## Zr3N4 in Pnma, (101) surface, ending in ZrN over N, from the bulk band edges
DFT (r2SCAN) results
valence band maximum below the vacuum level: 4.8 eV

## Zn5TeSe4 in I-4m2, (001) surface, ending in half a plane of Zn over Se, Zn and Te, from the bulk band edges
hybrid DFT (HSE06) results
valence band maximum below the vacuum level: 5.7 eV

## Ba5SiO4Br6 in C2/c, (12-1) surface, ending in Si over BaOBr2, from the bulk band edges
hybrid DFT (HSE06) results
valence band maximum below the vacuum level: 6.2 eV

## C10H18N2O7 in Pc, (010) surface, ending in half a plane of H over HO (out of CHO), H (out of CH), CH, CH (out of CH2), C (out of CH3), H, O, C (out of CON), ON (out of CON), 3 H (out of CH3), H (out of CH2), C (out of CH), C (out of CHO), H, half a plane of H and H, from the bulk band edges
hybrid DFT (HSE06) results
valence band maximum below the vacuum level: 7.6 eV

## tetragonal BaSr3Ti4O12(100) slab in P4/mmm, top layer Ti4O8, then BaSr3O4, from the bulk band edges
DFT (r2SCAN) results
valence band maximum below the vacuum level: 6.7 eV

## monoclinic Cu2HgSiSeS3(010) slab in Cm, top layer Cu, then S, from the bulk band edges
DFT (r2SCAN) results
valence band maximum below the vacuum level: 5.5 eV

## hexagonal LaSeF(10-10) slab in P63/mmc, top layer F (out of LaF), then La (out of LaF) and 2 Se, from the bulk band edges
hybrid DFT (HSE06) results
valence band maximum below the vacuum level: 5.5 eV

## Ruddlesden-Popper SrLa2Al2O7(103) slab in I4/mmm, top layer a half-occupied layer of Sr, then O, from the bulk band edges
hybrid DFT (HSE06) results
valence band maximum below the vacuum level: 5.4 eV

## triclinic SnP2O3Cl8(001) slab in P-1, top layer a half-occupied layer of Cl, then a half-occupied layer of Cl and P, from the bulk band edges
hybrid DFT (HSE06) results
valence band maximum below the vacuum level: 7.9 eV

## CuNiO2 in C2/m, (110) surface, ending in O over CuNi, from the bulk band edges
r2SCAN+U results
valence band maximum below the vacuum level: 6.7 eV

## orthorhombic Tl3PS4(010) slab in Pnma, top layer Tl, then S, from the bulk band edges
r2SCAN+rVV10 results
valence band maximum below the vacuum level: 5.1 eV

## MgTa2N4 in Cmcm, (130) surface, ending in N over Mg, from the bulk band edges
DFT (r2SCAN) results
valence band maximum below the vacuum level: 4.9 eV

## monoclinic Bi2InCrO6(10-1) slab in P21/c, top layer 2 O, then O, Bi2InCr, O, 2 O and O, from the bulk band edges
hybrid DFT (HSE06) results
valence band maximum below the vacuum level: 5.6 eV

## tetragonal perovskite BaTiO3(210) slab, top layer a half-occupied layer of BaO, then TiO2, from the bulk band edges
DFT (r2SCAN) results
valence band maximum below the vacuum level: 5.2 eV

## monoclinic AsS2(10-1) slab in P21, top layer S, then S and As2S2, from the bulk band edges
r2SCAN+rVV10 results
valence band maximum below the vacuum level: 5.8 eV

## trigonal SrMgCoF6(10-11) slab in P-31c, top layer F (out of SrF2), then Co and F, from the bulk band edges
hybrid DFT (HSE06) results
valence band maximum below the vacuum level: 7.2 eV

## triclinic C14H16N2O8Zn(010) slab in P-1, top layer a half-occupied layer of H, then O and CH, from the bulk band edges
r2SCAN+rVV10 results
valence band maximum below the vacuum level: 7.0 eV

## monoclinic ZrVO4(001) slab in C2/m, top layer O, then O and ZrV, from the bulk band edges
hybrid DFT (HSE06) results
valence band maximum below the vacuum level: 7.6 eV

## half-Heusler TiPtSn(100) slab, top layer a half-occupied layer of Pt, then TiSn, from the bulk band edges
hybrid DFT (HSE06) results
valence band maximum below the vacuum level: 4.9 eV

## triclinic C26H24MnN6O2S2(001) slab in P-1, top layer a half-occupied layer of Mn, then H, CN, N, C, C2H and HN, from the bulk band edges
hybrid DFT (HSE06) results
valence band maximum below the vacuum level: 6.3 eV

## karrooite (MgTi2O5) in Cmcm, (100)-oriented surface, top layer MgTi2O5, then MgTi2O5, from the bulk band edges
DFT (r2SCAN) results
valence band maximum below the vacuum level: 7.0 eV

## monoclinic Ca2MgSi2O7(10-1) slab in P21/c, top layer a half-occupied layer of O, then Ca, a half-occupied layer of O and Mg, from the bulk band edges
DFT (r2SCAN) results
valence band maximum below the vacuum level: 5.8 eV

## monoclinic Cu2GaAlSe2S2(11-1) slab in C2, top layer Cu, then Se, from the bulk band edges
hybrid DFT (HSE06) results
valence band maximum below the vacuum level: 5.7 eV

## triclinic LaAg(SeO4)2(001) slab in P-1, top layer O, then O and O, from the bulk band edges
DFT (r2SCAN) results
valence band maximum below the vacuum level: 6.9 eV

## hexagonal NaY3SiS7(10-10) slab in P63, top layer a half-occupied layer of Na, then S, from the bulk band edges
DFT (r2SCAN) results
valence band maximum below the vacuum level: 4.3 eV

## monoclinic CaZrSi2O7(001) slab in C2, top layer a half-occupied layer of O, then Si, from the bulk band edges
hybrid DFT (HSE06) results
valence band maximum below the vacuum level: 11.3 eV

## Ag2Ga2Te3S in C2, (11-1) surface, ending in AgTe over Ga, from the bulk band edges
r2SCAN+rVV10 results
valence band maximum below the vacuum level: 5.3 eV

## Cu2ZnSnS4 in I-42m, (101) surface, ending in half a plane of Zn over S, from the bulk band edges
DFT (r2SCAN) results
valence band maximum below the vacuum level: 5.1 eV
experiment: Cu2ZnSnS4 (I-4): ionisation energy = 5.28 eV (single crystal, XPS)

## orthorhombic LaPS(100) slab in Pnma, top layer P, then LaS, from the bulk band edges
DFT (r2SCAN) results
valence band maximum below the vacuum level: 4.0 eV

## monoclinic AsTeS3(011) slab in P21/c, top layer S, then Te, from the bulk band edges
r2SCAN+rVV10 results
valence band maximum below the vacuum level: 5.2 eV

## α-Gd2NCl3(110) slab, top layer a half-occupied layer of Cl, then Cl, pattern: 1 of 2 that end so, from the bulk band edges
DFT (r2SCAN) results
valence band maximum below the vacuum level: 6.4 eV

## rhombohedral Tl2Zr3OF12(01-12) slab in R-3m, top layer 2 F, then Zr, F, TlF2 and 3 F, from the bulk band edges
DFT (r2SCAN) results
valence band maximum below the vacuum level: 8.2 eV